YSiBO5 [P31] / DFT (r2SCAN) / maximum longitudinal piezoelectric coefficient e_33* 0.33 C m⁻² / maximum d_33 over all directions 1.7 pC/N / largest shear piezoelectric modulus d 3.4 pC/N / magnitude of the hydrostatic piezoelectric strain constant 1.4 pC/N / piezoelectric voltage constant g_33 maximized over crystal orientation 20.0 mV m/N / maximum piezoelectric coupling k² for the thickness mode 0.4 %
CuCo4GaS8 [F-43m] / DFT (r2SCAN) / maximum longitudinal piezoelectric coefficient e_33* 0.10 C m⁻² / maximum d_33 over all directions 0.7 pC/N / largest shear piezoelectric modulus d 1.1 pC/N / magnitude of the hydrostatic piezoelectric strain constant 0.0 pC/N / piezoelectric voltage constant g_33 maximized over crystal orientation 5.1 mV m/N / maximum piezoelectric coupling k² for the thickness mode 0.0 %